DFT results

We ran a mean-field microkinetic model on rev-vdW-DF2 (worse than guessing on published processes) on thermal ALD of NbSi2 on Si-terminated NbSi2(10-12) from NbCp(CO)4, then SiHCl3, then H2 (doses: 10 Pa for 2 s then 100 Pa for 10 s then 100 Pa for 10 s, with 5 s purges) (remark: this model missed its lab check; the model has no sink for the precursor's carbon, so any that stays limits growth; saturation is unsure, as dense layers rebuild the surface; no growth of NbSi2, with solid NbC favoured; that may be false, as this functional puts deposition too far uphill) and found that its net Nb deposition per ALD cycle at 200 °C is -0.0052 atoms/nm², its net Si deposition per ALD cycle at 200 °C is -0.011 atoms/nm², its net Nb deposition per ALD cycle at 300 °C is -0.042 atoms/nm² and its net Si deposition per ALD cycle at 300 °C is -0.084 atoms/nm².